First-principles data

Formula & Symmetry & Method & Magnetic moment per atom [μB/atom] \\
\hline
FeRh$_5$Zn$_2$ & I4/mmm, no. 139 & r2SCAN meta-GGA & 0.00 \\